Computed values

| Crystal | Space group | System | Method | Remark | Result |
|---|---|---|---|---|---|
| AlH adsorbed on the (100) facet of RuAl with Al as the terminating layer | - | - | rev-vdW-DF2 | - | shortest bond from adsorbate Al to surface Al 2.75 Å; shortest bond from adsorbate H to surface Al 1.75 Å; Al-H bond length within the adsorbate 1.77 Å |
| Si(100)-(2×1):H with one H bonded to each Si of every dimer | - | band of the wag of CH2 bonded to C and Si (mixed with the rock of CH3 bonded to C; one mode per cell) at the reacting site after the step Si-H* + Si(nPr)(OMe)3 → Si-Si(nPr)(OMe)2* + MeOH, 1.2 nm² surface cell | DFT-PBEsol | not checked against measurements; the product may have lower forms; rough, from few k-points | infrared intensity (per cell, summed over both in-plane directions) 27 km/mol |
| InP | F-43m | intrinsic stacking fault on (111), under 2% compressive biaxial strain in the plane, repeated every 48 Å | HSE06 on r2SCAN geometries | not checked against measurements | calculated band gap without the fault 1.414 eV |
| gas-phase reaction MoO2Br → MoOBr + O | - | - | rev-vdW-DF2//PBE0-D3(BJ) | not checked against measurements | reaction enthalpy at 298 K 685.1 kJ/mol |
| gas-phase reaction GeH4 + NH3 → GeH3(NH2) + H2 | - | - | r2SCAN-D4//PBE0-D3(BJ) | not checked against measurements | reaction enthalpy at 298 K 18.4 kJ/mol |
| amorphous InGaZnO$_{4}$ cooled from the melt at 270 K/ps | - | O atom (bonded to 3 In and 1 Ga; 3.40 Å from the defect) at an O vacancy holding one H (charge +1; as H on metal; the missing O was bonded to 1 In, 1 Ga and 2 Zn; nearest metals Zn at 1.6 Å, In at 2.2 Å, Zn at 2.6 Å, Ga at 3.1 Å and In at 3.4 Å) | HSE06 on r2SCAN geometries | such values missed their lab check; a learned potential made the glass; includes a lasting rearrangement of the glass | quadrupole coupling C_Q of ¹⁷O 2.72 MHz |
| α-cristobalite SiO$_{2}$(101) surface with 4.9 single silanols/nm² | - | etch step (*O)3SiF + HF(g) + iPrOH(g) → (*O)2SiF2 + *OH + CH3(CH(CH3)(OH))(g) (HF breaking the Si-O back bond, with iPrOH as the proton's relay), cell area 1.63 nm² | RPBE//r2SCAN+rVV10 | r2SCAN+rVV10 missed its lab check on barriers; a higher saddle may lie on the way; a lower path may exist | activation barrier (from the adsorbed state) 1.86 eV; transition-state energy (relative to the separated reactants) 1.41 eV; reverse barrier (from the adsorbed products) 0.97 eV |
| atomic F adlayer on the Si/Ti-terminated C54-TiSi$_{2}$(131) surface (a < b < c) | - | supercell area of 1.11 nm² | RPBE//rev-vdW-DF2 | not checked against measurements; the surface itself rearranges; lies above a mixture of thinner and denser layers in rev-vdW-DF2 | mean formation energy per adsorbate (14.5 per nm², against F2(g)) -3.40 eV |
| gas-phase reaction TaCl3 → TaCl2 + Cl | - | - | CCSD(T)//PBE0-D3(BJ) | a ground state's spin is unsure | bond dissociation enthalpy at 298 K 462.2 kJ/mol |
| gaseous Ta(NMe2)3 | - | - | r2SCAN-D4//PBE0-D3(BJ) | - | energy of the triplet relative to the singlet 15.6 kJ/mol |
| IrIn$_{3}$ | P4$_{2}$/mnm | r2SCAN-relaxed structure | PBEsol + Boltzmann transport with a constant relaxation time | the same calculation in r2SCAN missed its lab check on Hall coefficients for a constant mean free path; the mean Hall coefficient's sign depends on the scattering that is assumed | ordinary weak-field Hall coefficient at 295 K (negative if electron-like) (field along a) -0.315 ×10⁻¹⁰ m³/C; ordinary weak-field Hall coefficient at 295 K (negative if electron-like) (field along c) -22.8 ×10⁻¹⁰ m³/C; ordinary weak-field Hall coefficient at 295 K (negative if electron-like) (averaged over directions) -7.80 ×10⁻¹⁰ m³/C |
| polar Pca2₁ phase of HfO$_{2}$ with 3.12 cat.% V and N on 1.56% of anion sites | - | σ = 0, Hf$_{31}$VO$_{63}$N SQS (one configuration), monodomain, direction 1 = longest axis, direction 3 = +P defined from the fluorite structure | DFT-HSE06 | not checked against measurements | piezoelectric constant d33 -1.5 pm/V; piezoelectric constant d31 -5.9 pm/V; piezoelectric constant d32 -1.6 pm/V; piezoelectric constant d15 -5.4 pm/V; piezoelectric constant d24 5.5 pm/V; piezoelectric constant d33,f of a clamped film (along c) -3.38 pm/V |
| Ti-doped antipolar orthorhombic Pbca HfO$_{2}$ with 6.25% of the cation sites occupied by Ti | - | Hf$_{30}$Ti$_{2}$O$_{64}$ SQS supercell, one configuration, matched to the polar phase's (111) plane at +2% biaxial strain, own lowest-energy orientation | DFT-r2SCAN | not checked against measurements | shortest edge of the pseudocubic cell 5.040 Å; middle edge of the pseudocubic cell 5.088 Å; longest edge of the pseudocubic cell 5.267 Å |
| the gas-phase dissociative electron attachment e⁻ + CuF(vtms) → Cu(vtms)⁻ (as loosely held pieces) + F | - | vtms: vinyltrimethylsilane | PBE0-D3(BJ)//ωB97X-D3(BJ) | not checked against measurements | thermochemical threshold energy at 0 K 4.63 eV |
| the gas-phase dissociative electron attachment e⁻ + OsBr → Os + Br⁻ | - | - | PBE0-D3(BJ)//ωB97X-D3(BJ) | not checked against measurements; includes a large, rough spin-orbit shift | thermochemical threshold energy at 0 K -0.07 eV |
| titanium carbosilicide | P6$_{3}$/mmc | Cu diffusion by exchange with a vacancy, Si-site substitutional–vacancy pair, vacancy also on the Si site | optB86b-vdW on r2SCAN geometries | not checked against measurements | solute-vacancy binding energy (positive if they attract) -0.02 eV |